Simulation summary

formula  space group  case  theory  volume per atom [Å³ per atom]
Co4LiGaGe2  P4/nmm  2 + 2 superlattice  DFT (PBEsol)  11.1